DFT results

1. bare Ru(0001), reaction Mo(cht)(CO)3 → C10H7MoO3* + H* (by C-H scission; Mo(cht)(CO)3 = tricarbonyl(cycloheptatriene)molybdenum), 1.01 nm² cell: optB88-vdW//r2SCAN+rVV10 (remark: r2SCAN+rVV10 missed its lab check on barriers; the adsorbed molecule has a nearly broken bond) activation barrier (from the adsorbed state) 0.98 eV
2. otherwise clean silicon(001)-2×1, strained by −1.5% in-plane, reaction PH2* → PH* + H* (decomposition of an adsorbed fragment; the group's H moves to a surface Si atom that is two bonds from its site, and its P atom bonds to a surface Si atom that is two bonds from its site) at the two atoms of one dimer (Si-PH2 and Si-H), 2.29 nm² cell: r2SCAN+rVV10 (remark: this method missed its lab check on barriers; a bare dimer is flat rather than buckled in some state) activation barrier 0.86 eV, reverse barrier 1.26 eV
3. amorphous SiO2 with 4.1 OH per nm², reaction O-H* + HfCl4 → O-HfCl3* + HCl (first ligand exchange), 1.45 nm² cell: HSE06-D3(BJ)//r2SCAN+rVV10 (remark: r2SCAN+rVV10 missed its lab check on barriers; one patch of a glass that a learned potential made; the reference surface relaxed to a lower form) activation barrier (from the adsorbed state) 0.74 eV, transition-state energy (relative to the separated reactants) -0.61 eV, reverse barrier (from the adsorbed products) 0.30 eV, overall barrier (largest rise from any state to a later one, desorption included) 0.76 eV
4. OH/NH-terminated β-Si₃N₄(0001) (6.0 OH/nm², 6.0 NH/nm²), etch step (*N)2(*NH)Si(OH) + H2O(g) → (*N)2Si(OH)2···*NH2 (H2O adding across the Si-N back bond (to *NH)), 1.50 nm² cell: HSE06-D3(BJ)//r2SCAN+rVV10 (remark: r2SCAN+rVV10 missed its lab check on barriers; the surface is metastable, as it has a lower form) activation barrier (from the adsorbed state) 2.08 eV, transition-state energy (relative to the separated reactants) 1.50 eV, reverse barrier 0.48 eV
5. Ge(100)-(2×1), with one H on each dimer atom, etch step (*Ge)GeF3 + HF(g) + HF(g) → *GeH + GeF4(g) + HF(g) (HF breaking the last Ge-Ge back bond, with a second HF as the proton's relay; once the site has reacted with 2 HF), 1.28 nm² cell: r2SCAN+rVV10 (remark: this method missed its lab check on barriers; a barrierless path may exist; other bonds change too; the products lie above the transition state; the saddle covers only part of the step) activation barrier (from the adsorbed state) 1.62 eV, transition-state energy (relative to the separated reactants) 0.78 eV
6. clean W(110), reaction BuNH2 → C4H10N* + H* (by N-H scission; BuNH2 = butylamine), 1.13 nm² cell: RPBE//r2SCAN+rVV10 (remark: r2SCAN+rVV10 missed its lab check on barriers) activation barrier (from the adsorbed state) 0.99 eV, transition-state energy (relative to the separated reactants) 0.53 eV
7. clean Si₀.₇₅Ge₀.₂₅(001)-(2×1) surface, pseudomorphically strained to Si (−1.0% strain), reaction GeH4(g) → GeH3* + H* (dissociative adsorption) at the two atoms of one dimer (bare Si and bare Si), 2.36 nm² cell: r2SCAN+rVV10 (remark: this method missed its lab check on barriers; one random arrangement of the alloy) activation barrier (from the adsorbed state) 0.35 eV, transition-state energy (relative to the separated reactants) -0.06 eV, reverse barrier 2.28 eV
8. clean Cu(111), reaction SiMe3(NEt2) → SiMe3* + NEt2* (SiMe3(NEt2) = (diethylamino)trimethylsilane), 0.88 nm² cell: optB88-vdW//r2SCAN+rVV10 (remark: r2SCAN+rVV10 missed its lab check on barriers; crowded by its periodic images) activation barrier (from the adsorbed state) 2.09 eV, transition-state energy (relative to the separated reactants) 1.22 eV
9. Si₀.₅Ge₀.₅(100)-(2×1) surface, each dimer atom capped by one Cl, etch step (*Ge)(*GeCl)(*Si)SiCl → the surface without it + SiCl2(g) (SiCl2 leaving, with its neighbour's Cl), 1.22 nm² cell: r2SCAN+rVV10 (remark: this method missed its lab check on barriers; a lower path may exist; for the first to leave a perfect terrace; one random arrangement of the alloy; the products lie above the transition state; the saddle covers only part of the step) activation barrier 3.27 eV
10. amorphous Al₂O₃ with 7.2 OH/nm², reaction C2H5O* + H2O → EtOH + OH* at a full inhibitor layer of ethanol (bound by EtOH + OH* → C2H5O* + H2O; 5.4 per nm²), 1.11 nm² cell: HSE06-D3(BJ)//r2SCAN+rVV10 (remark: r2SCAN+rVV10 missed its lab check on layers' densities and losses; one patch of a glass that a learned potential made; the reference surface relaxed to a lower form; the slab has a lower form) activation barrier (from the adsorbed state) 0.84 eV, transition-state energy (relative to the separated reactants) 0.11 eV, reaction energy (from the separated reactants to the adsorbed products) -0.05 eV, reaction energy (from the separated reactants to the separated products) 0.19 eV, desorption energy of the gaseous product 0.24 eV
11. amorphous RuO₂ film on Ru(0001) bearing 3.8 OH/nm² (model of the native oxide on Ru), reaction RuO4 → RuO3* + O*, 1.57 nm² cell: RPBE//r2SCAN+rVV10 (remark: r2SCAN+rVV10 missed its lab check on barriers; a structure isn't fully relaxed; includes a rearrangement of the surface; its electronic state is in doubt; one patch of a glass that a learned potential made) activation barrier (from the adsorbed state) 0.38 eV
12. clean Si(001)-2×1 with +3.0% in-plane biaxial strain, reaction P (adatom) + Si (top layer) → P (top layer) + Si (adatom) (an adatom's exchange into the top layer), 2.51 nm² cell: RPBE//r2SCAN+rVV10 (remark: not checked against measurements; a bare dimer is flat rather than buckled in some state; a structure isn't fully relaxed; its electronic state is in doubt; on this stretched face a flat dimer may be lower) activation barrier 1.05 eV, reverse barrier 1.23 eV
13. clean AlN(10-10) surface, reaction Be (adatom) + Al (top layer) → Be (top layer) + Al (adatom) (an adatom's exchange into the top layer), 1.23 nm² cell: HSE06-D3(BJ)//r2SCAN+rVV10 (remark: not checked against measurements) activation barrier 1.12 eV, reverse barrier 1.67 eV
14. bare monoclinic ZrO2(-111), etch step *OH + *OH → *O + H2O(g) (H2O forming from OH and a neighbouring OH; once the site has reacted with 2 HBr), 1.33 nm² cell: ωB97M-V//r2SCAN+rVV10 (remark: not checked against measurements; a higher saddle may lie on the way; the initial surface may have a lower form; the saddle covers only a later part of the step) activation barrier 1.30 eV
15. H-covered GaN(0001), with one In atom in the nearest like top site that isn't bonded to the site, reaction H* + H* → H2(g) (recombinative desorption) at two neighbouring top atoms (Ga-H and Ga-H), H on three top atoms in four, 1.05 nm² cell: HSE06-D3(BJ)//r2SCAN+rVV10 (remark: r2SCAN+rVV10 missed its lab check on barriers) activation barrier 2.67 eV
16. amorphous TiO₂ with 4.1 OH/nm², functionalized by O-H* + MoCl₅ → O-MoCl₄* + HCl, reaction MoCl4* + H2 → MoHCl3* + HCl, 1.46 nm² cell: r2SCAN+rVV10 (remark: not checked against measurements; one patch of a glass that a learned potential made) activation barrier (from the adsorbed state) 1.22 eV, transition-state energy (relative to the separated reactants) 1.10 eV, reaction energy (from the separated reactants to the adsorbed products) 0.98 eV, reaction energy (from the separated reactants to the separated products) 1.55 eV, reaction energy (from the separated reactants to the separated products, with the surface annealed) 1.15 eV, desorption energy of the gaseous product 0.57 eV